Calculated properties

Be2H8K2Sr in R-3m
functional: r2SCAN+rVV10
remark: without LO-TO splitting
highest Γ-point phonon frequency: 1663 1/cm